Formula; Space group; System; Theory; Result
La3As2; #12; -; MACE-MPA-0 (machine-learned potential); ω_max(Γ) of the simulation cell 162.4 cm⁻¹
MnAl2Te4; I-42m; +2.25% shear strain between [001] and [110]; PET-OMat-S (machine-learned potential); "ω_max(Γ) of the simulation cell 354.8 cm⁻¹; strain-induced change in total energy 0.878 meV/atom; shear stress σs 0.393 GPa"